Calculated properties

With PET-OMat-S (machine-learned potential), we obtain for ordered KTa0.5Nb0.5O3 (space group Fm-3m) (-2.4% (001) biaxial strain, out-of-plane dimension fixed) a strain energy per atom of 23.67 meV/atom and an average in-plane stress (tensile positive) of -12.82 GPa. With GFN1-xTB (tight binding), we obtain for V4CN3 (space group Pm-3m) (-3.6% axial strain along [001] at fixed cross-section) a strain energy per atom of 9.645 meV/atom and a uniaxial stress σ (positive in tension) of -13.42 GPa. With PBEsol, we obtain for NaTiNBr (space group R3m) (+3% equibiaxial strain in (0001)) a strain along the (0001) plane normal of -1.266 %. With PW91, we obtain for ordered IrPdGe0.25Si1.75 (space group Pm) a computed energy band gap of 0.00 eV. Calculations on Ga6N5P (space group Cm) (+1.5% equibiaxial strain in (001)) with PW91 yield a computed energy band gap of 0.00 eV. With MACE-MPA-0 (machine-learned potential), we obtain for CuOsCa2O6 (space group Fm-3m) (remark: without LO-TO splitting) a highest phonon wavenumber at q = 0 (without LO–TO splitting) of 720 cm⁻¹. Calculations on a nanosheet of Bi2InSbSe6 with r²SCAN yield a mean nearest-neighbor separation of 2.778 Å, a thickness excluding van der Waals radii of 6.862 Å, a unit cell dimension a of 4.075 Å, a b-axis length of 7.132 Å and an average distance from the Se site to its first coordination shell of 2.918 Å. With LDA (VWN), we obtain for MgCrPBr (space group Pmm2) (strained +4.5% in shear between [010] and [001]) a DOS within ~0.2 eV of EF of 0.408 states/eV per atom, a Fermi velocity averaged over the Fermi surface of 2.747 10⁵ m/s, a near-EF spin polarization of 99.95 % and a maximum site-projected spin moment of 3.324 μ_B. When TiO2 (anatase, I41/amd) is measured, the smallest direct gap is 3.5 eV. Calculations on baddeleyite titania with GW (G0W0@PBEsol) yield a computed smallest direct gap of 3.735 eV. Calculations on Ga3N2P (space group P6_3mc) (pressurized to 3 GPa) with RPBE+SOC yield a DOS within ~0.4 eV of EF of 0.058 states/eV per atom. Calculations on PtS (space group P42/mmc) (-2% biaxial strain in the (001) plane) with PBEsol yield a strain along the (001) plane normal of 1.756 %. With PET-OMAD-S (machine-learned potential), we obtain for Cu2SeTe (space group P-6m2) (remark: without LO-TO splitting) a highest phonon wavenumber at q = 0 (without LO–TO splitting) of 186 cm⁻¹.